Simulation summary

[evGW0@r²SCAN] hexagonal PdBaS3 in P6_3/mmc: calculated band gap E_g = 1.2 eV
[r²SCAN] Ca2CrP3 in P-1, -3% biaxial strain in the (001) plane, other dimensions held: mean density of states in a window of roughly ±0.4 eV centred on E_F = 0.384 states/eV per atom, strain energy = 14.64 meV atom⁻¹, average in-plane stress (σ_xx + σ_yy)/2 (tensile > 0) = -4.022 GPa
[r²SCAN] 2H-NbS2 in P63/mmc: mean density of states in a window of roughly ±0.2 eV centred on E_F = 0.887 states/eV per atom
[N12-SX] PbFI, sheet, -1% uniaxial strain in its plane, at right angles to a shortest lattice vector: calculated band gap E_g = 3.3 eV
[mTASK] orthorhombic Mg2TeO5 in Cmcm: reciprocal of the direction-averaged inverse hole effective mass = 2.415 mₑ, median of the energy distribution of optical transitions = 12.36 eV
[r²SCAN] YGe2 in I41/amd: cell length a = 3.968 Å, lattice parameter c = 16.49 Å, ρ = 5.991 g/cm3, mean nearest-neighbor separation = 2.703 Å, minimum first-shell coordination distance d_min of Ge = 2.510 Å, maximum first-shell Ge–neighbour separation r_max = 2.584 Å; vs experimental value: a = 4.064, c = 13.669 Å (ThSi2 type, powder X-ray diffraction)
[LDA] monoclinic C4Te6 in P2_1/c (remark: doubtful: it includes the strain energy of another functional's geometry): heat of formation = 1.0 eV atom⁻¹
[r²SCAN] monoclinic Au6CsFrSe4 in C2/m: V/N = 32 Å^3/atom
[r²SCAN+D3(BJ)-ATM] C6H6N2O2 in Pna21, at 4 GPa (remark: doubtful: the cell isn't fully relaxed): electron effective mass = 2.13 mₑ
[r²SCAN] trigonal TiSn2Se6 in P-31m: calculated band gap E_g = 0.0 eV
[HSE06] trigonal Al2MoNb3C2 in P3m1: V/N = 14 Å^3/atom
[rVV10] orthorhombic ReWNb2S8 in Pmm2, on the lattice of Nb2WReSe8: calculated band gap E_g = 0.0 eV
[r²SCAN] tetragonal FeSc2Mg in P4/mmm, -1% biaxial strain in the (001) plane: mean density of states in a window of roughly ±0.2 eV centred on E_F = 0.337 states/eV per atom, strain energy = 1.788 meV atom⁻¹, average in-plane stress (σ_xx + σ_yy)/2 (tensile > 0) = -1.574 GPa
[HSE06] trigonal Ni2RhRu7 in P3m1: mean density of states in a window of roughly ±0.2 eV centred on E_F = 0.702 states/eV per atom
[PET-OMat-S (machine-learned potential)] AlMo5W3 in Imm2: bulk modulus B_0 = 242 GPa
[PBEsol] tetragonal MoMnCa2O6 in I4/m (remark: doubtful): net magnetic moment μ = 0.2 μ_B/atom
[HSE06] tetragonal AgZrHfMg in P4mm: calculated band gap E_g = 0.0 eV
[HSE06+D3(BJ)] trigonal V2S3Se in P3m1, on the lattice of Cr2S3Se: maximum atom-resolved spin moment = 1.088 μB
[SevenNet-l3i5 (machine-learned potential)] MgHg3S2Se2 in R3m: lowest optical phonon frequency at Γ (imaginary shown as negative) = 21.49 cm-1
[LDA] trigonal lithium hexafluoromolybdate(IV) (Li2MoF6) in P312: net magnetic moment μ = 0.2 μ_B/atom
[LDA] cubic Am4AsP3 in Pm-3m: mean density of states in a window of roughly ±0.2 eV centred on E_F = 1.658 states/eV per atom, spin polarization P close to the Fermi level = 98.55 %, maximum atom-resolved spin moment = 5.747 μB
[GW (G₀W₀@HSE06)] trigonal Sn4ZrS7Se3 in P3m1: calculated minimum direct band gap = 2.086 eV
[r²SCAN+D3(BJ)] monoclinic C7H5IO2 in P2_1, at 4.5 GPa (remark: doubtful): electron effective mass = 1.81 mₑ
[r²SCAN] tetragonal NiPt2Fe in P4/mmm, -1.5% biaxial strain in the (001) plane: out-of-plane strain ε_⊥ for the (001) orientation = 1.721 %
[AM05] orthorhombic Zn5MgS6 in C222, -1% uniaxial strain along [001]: reciprocal of the direction-averaged inverse hole effective mass = 0.503 mₑ
[PBEsol+D3] rhombohedral La2MgSiS6 in R-3: electron effective mass = 0.92 mₑ
[optPBE-vdW] orthorhombic Bi4Cd4Sr3BaS2 in Amm2, at 1.5 GPa: V/N = 32 Å^3/atom
[LDA] hexagonal VNb3Te8 in P-6m2: mean density of states in a window of roughly ±0.4 eV centred on E_F = 0.776 states/eV per atom, maximum atom-resolved spin moment = 0.001 μB
[PBEsol] tetragonal FeBaO2H in P4/mmm, spins up-up-down: mean nearest-neighbor separation = 2.085 Å
[HSE06] monoclinic Ag5Se2Cl in C2/m: cell length a = 7.031 Å, lattice constant b = 7.158 Å, lattice parameter c = 8.033 Å, ρ = 6.700 g/cm3, mean nearest-neighbor separation = 2.619 Å, cell angle beta (conventional cell) = 116.1 deg
[PBE+U] hexagonal EuInSbBi in P6/mmm: cell length a = 14.54 Å, lattice parameter c = 4.277 Å
[HSE06] tetragonal NbCa2O4 in I4/mmm: mean density of states in a window of roughly ±0.2 eV centred on E_F = 0.270 states/eV per atom